| formula | symmetry | case | functional | remark | result | observed |
|---|---|---|---|---|---|---|
| Cs2 S3 | #36 | - | PBEsol | - | calculated minimum direct energy gap 1.401 eV | - |
| O10 Ta3 V1 | #6 | (001) biaxial strain, ε<sub>∥</sub> = +3%, ε<sub>⊥</sub> = 0 | r2SCAN | - | calculated minimum direct energy gap 1.793 eV | - |
| MnCoCuPb | F-43m | - | PBEsol | - | N(E) within ~0.2 eV of E<sub>F</sub> 0.815 states/eV per atom; Fermi-surface average of v<sub>F</sub> 3.544 10⁵ m/s; spin polarization near E<sub>F</sub> -29.88 %; maximum atom-resolved spin moment 3.374 μ_B | - |
| wurtzite AlN | P63mc | - | B3LYP | - | calculated band-gap energy 5.98 eV | band gap = 6.2 eV (2H, direct) |
| Al2 Ca1 Si2 | #164 | +3% isotropic strain within the (0001) plane | PBEsol | - | calculated band-gap energy 0.00 eV | unstrained Al2 Ca1 Si2 (Al2 Ca1 Si2 type, P-3m1): band gap = 0 eV (a metal, no gap) |
| Ge1 Nb1 O6 Ta1 | #102 | - | LDA | doubtful | electron effective mass 0.95 m₀ | - |
| ordered NiSi<sub>0.25</sub>Ge<sub>0.75</sub> | #6 | +1.6% isotropic strain within the (010) plane | PBE | - | lattice constant a 5.440 Å; length of lattice vector b 3.367 Å; c 5.893 Å; crystal density 7.396 g cm⁻³; average nearest-neighbour interatomic distance 2.348 Å; shortest Si–neighbor distance in the first coordination shell 2.289 Å | - |
| Ca1 Mn1 S1 Se1 | #160 | - | LDA | not the ground state | magnetization M 1.24 Bohr magnetons per atom | - |